Simulation summary

Ti2CoRh [No. 225] by DFT-r2SCAN -> Bader partial charge averaged over Ti sites 1.40 e, Bader partial charge averaged over Co sites -0.89 e, Bader partial charge averaged over Rh sites -1.91 e
FeGe [C2/m] by DFT-r2SCAN -> Bader partial charge averaged over Fe sites 0.19 e, Bader partial charge averaged over Ge sites -0.19 e
C19H14N2O2 [No. 2] by r2SCAN+rVV10 -> Bader partial charge averaged over C sites 0.19 e, Bader partial charge averaged over H sites 0.08 e, Bader partial charge averaged over O sites -1.21 e, Bader partial charge averaged over N sites -1.19 e
C13H8Cl2O [No. 15] by r2SCAN+rVV10 -> Bader partial charge averaged over C sites 0.07 e, Bader partial charge averaged over H sites 0.09 e, Bader partial charge averaged over O sites -1.18 e, Bader partial charge averaged over Cl sites -0.24 e
TlIn2CrCl6 [No. 14] by r2SCAN+U+rVV10 -> Bader partial charge averaged over Tl sites 0.72 e, Bader partial charge averaged over In sites 0.82 e, Bader partial charge averaged over Cr sites 1.66 e, Bader partial charge averaged over Cl sites -0.67 e
Ba6Pt2NBr3 [No. 12] by r2SCAN+rVV10 -> Bader partial charge averaged over Ba sites 1.28 e, Bader partial charge averaged over Pt sites -1.62 e, Bader partial charge averaged over N sites -1.85 e, Bader partial charge averaged over Br sites -0.86 e
LaYSbTe [R3m] by r2SCAN+rVV10 -> Bader partial charge averaged over La sites 1.53 e, Bader partial charge averaged over Y sites 1.72 e, Bader partial charge averaged over Sb sites -1.79 e, Bader partial charge averaged over Te sites -1.45 e
Sc3PtAl3Ge2 [No. 189] by DFT-r2SCAN -> Bader partial charge averaged over Sc sites 1.51 e, Bader partial charge averaged over Pt sites -4.20 e, Bader partial charge averaged over Al sites 1.55 e, Bader partial charge averaged over Ge sites -2.49 e
Rb2AmTe3O12 [No. 166] by DFT-r2SCAN -> Bader partial charge averaged over Rb sites 0.92 e, Bader partial charge averaged over Am sites 2.45 e, Bader partial charge averaged over Te sites 3.49 e, Bader partial charge averaged over O sites -1.23 e
LiGa2SnBr5 [Cmc21] by r2SCAN+rVV10 -> Bader partial charge averaged over Li sites 0.89 e, Bader partial charge averaged over Ga sites 0.67 e, Bader partial charge averaged over Sn sites 1.17 e, Bader partial charge averaged over Br sites -0.68 e
Ti8C4ON3 [No. 166] by DFT-r2SCAN -> Bader partial charge averaged over Ti sites 1.82 e, Bader partial charge averaged over C sites -1.94 e, Bader partial charge averaged over O sites -1.44 e, Bader partial charge averaged over N sites -1.78 e
4H-SnSe2 [No. 186] by r2SCAN+rVV10 -> Bader partial charge averaged over Sn sites 1.37 e, Bader partial charge averaged over Se sites -0.68 e
HfTiNi2Sn2 [No. 6] by DFT-r2SCAN -> Bader partial charge averaged over Hf sites 1.59 e, Bader partial charge averaged over Ti sites 1.40 e, Bader partial charge averaged over Ni sites -1.18 e, Bader partial charge averaged over Sn sites -0.31 e
Ca2IrPd3Ge4 [No. 115] by DFT-r2SCAN -> Bader partial charge averaged over Ca sites 1.44 e, Bader partial charge averaged over Ir sites -0.89 e, Bader partial charge averaged over Pd sites -0.75 e, Bader partial charge averaged over Ge sites 0.07 e
La2Si2O7 [C2/m] by DFT-r2SCAN -> Bader partial charge averaged over La sites 2.25 e, Bader partial charge averaged over Si sites 3.32 e, Bader partial charge averaged over O sites -1.59 e
ScPdAs [No. 62] by DFT-r2SCAN -> Bader partial charge averaged over Sc sites 1.62 e, Bader partial charge averaged over Pd sites -0.54 e, Bader partial charge averaged over As sites -1.07 e
KNa3Pa4O12 [No. 204] by DFT-r2SCAN -> Bader partial charge averaged over K sites 0.84 e, Bader partial charge averaged over Na sites 0.89 e, Bader partial charge averaged over Pa sites 2.96 e, Bader partial charge averaged over O sites -1.28 e
Sr2CuO3 [No. 71] by DFT-r2SCAN -> Bader partial charge averaged over Sr sites 1.56 e, Bader partial charge averaged over Cu sites 0.93 e, Bader partial charge averaged over O sites -1.35 e
Ag3HfBr2F6 [No. 12] by DFT-r2SCAN -> Bader partial charge averaged over Ag sites 0.78 e, Bader partial charge averaged over Hf sites 2.90 e, Bader partial charge averaged over Br sites -0.33 e, Bader partial charge averaged over F sites -0.76 e
La2NiRh3Si4 [No. 115] by DFT-r2SCAN -> Bader partial charge averaged over La sites 1.57 e, Bader partial charge averaged over Ni sites -0.33 e, Bader partial charge averaged over Rh sites -1.26 e, Bader partial charge averaged over Si sites 0.24 e
CoOs2F12 [No. 2] by r2SCAN+U+rVV10 -> Bader partial charge averaged over Co sites 1.60 e, Bader partial charge averaged over Os sites 2.75 e, Bader partial charge averaged over F sites -0.59 e
Sr3B2S6 [C2/m] by DFT-r2SCAN -> Bader partial charge averaged over Sr sites 1.58 e, Bader partial charge averaged over B sites 1.74 e, Bader partial charge averaged over S sites -1.37 e
SrCa6Mg [No. 166] by DFT-r2SCAN -> Bader partial charge averaged over Sr sites 1.01 e, Bader partial charge averaged over Ca sites 0.19 e, Bader partial charge averaged over Mg sites -2.16 e
Fe2PtI8 [No. 12] by r2SCAN+U+rVV10 -> Bader partial charge averaged over Fe sites 1.11 e, Bader partial charge averaged over Pt sites 0.01 e, Bader partial charge averaged over I sites -0.28 e